compound	symmetry	method	remark	formation enthalpy [eV per atom]
ZrPbO4	I-4m2	SevenNet-l3i5 (machine-learned potential)	-	-2.03
Sc6Sn2O	P-3m1	BLYP	-	-1.00
cubic palladium copper nitride PdCu3N	Pm-3m	SevenNet-l3i5 (machine-learned potential)	-	0.09
cubic ordered Zr0.5Ti0.5F3	Fm-3m	DFT (PBEsol)	not the ground state	-3.39
monoclinic In6PSb3As2	C2	DFT (PBEsol)	-	-0.12
trigonal InSiTe3	P-31m	r2SCAN+D3(BJ)	-	-0.30
hexagonal yttrium zirconium tin carbide YZrSnC	P-6m2	HSE06 hybrid DFT	-	-0.79
monoclinic YLu3Sb2Se2	Cm	r2SCAN meta-GGA	-	-1.56
KSbTe2	R-3m	HSE06 hybrid DFT	-	-0.57
monoclinic tungsten aluminum selenide WAlSe4	C2/m	HSE06 hybrid DFT	-	-0.49
tetragonal La-Zn-In compound LaZn3In	I4mm	DFT-LDA	-	-0.37
monoclinic rubidium potassium sodium fluoride Rb2K3NaF6	C2	r2SCAN meta-GGA	-	-2.83
tetragonal ordered HgS0.75Se0.25	I4/mmm	DFT-LDA	doubtful: it includes the strain energy of another functional's geometry	-0.12
TiTaO4	I41md	AM05	doubtful: it includes the strain energy of another functional's geometry	-2.81
NaCdSb	P4/nmm	r2SCAN+rVV10	doubtful: it includes the strain energy of another functional's geometry	-0.41
monoclinic NaAuGeSe2	P2/c	DFT (PBEsol)	-	-0.37
tetragonal yttrium iridium copper carbide Y2IrCuC	P4/mmm	PET-OMat-S (machine-learned potential)	-	-0.50
monoclinic potassium thallium sulfide KTlS	P21/m	PET-OMat-S+D3(BJ) (machine-learned potential)	-	-0.82
trigonal ordered Cs0.5Rb0.5AgTe	P-3m1	r2SCAN meta-GGA	-	-0.78
tetragonal ordered Ta1.5Nb1.5Ru	I4mm	DFT (PBEsol)	-	-0.21
tetragonal titanium zirconium vanadium germanide Ti2ZrVGe2	P-4m2	TPSS	doubtful: it includes the strain energy of another functional's geometry	-0.53
orthorhombic lead germanide PbGe3	Cmcm	r2SCAN meta-GGA	-	0.15
TiRhNiCu	Pmmm	DFT-LDA	-	-0.51
Ge2S3	R-3	rVV10	-	-0.26